With G0W0 from r2SCAN, we obtain for double perovskite TaGaCa$_2$O$_6$ a lowest direct QP gap from one-shot GW starting from r2SCAN of 6.82 eV and a direct QP gap minus fundamental QP gap (G_0W_0 from r2SCAN) of 0.10 eV. With r2SCAN meta-GGA, we obtain for LiSb2Te4 (space group R3m) a net magnetization of 0.00 μB/atom. With HSE06 hybrid DFT, we obtain for TlAsO3 (space group Pbcm) a calculated lowest direct bandgap of 3.78 eV. With r2SCAN+rVV10, we obtain for NiSi$_2$ (space group Fm-3m) a net magnetization of 0.00 μB/atom.